crystal, system, theory, "shortest B–Ge bond length, q = -1 [Å]", off-center displacement of B (charge state -1) [Å]
germanium, boron at a substitutional site (B_Ge), HSE06, 2.16, 0.04